DFT results

crystal	symmetry	system	functional	remark	charge-state transition level (+2/+3) under the CBM [eV]
ZnInGaO4	R3m	Pt on Zn's site	HSE06	spin-orbit coupling matters here, and is left out; less sure for a partly filled d or f shell; a charge may not be stable; the host's gap may be too narrow	2.74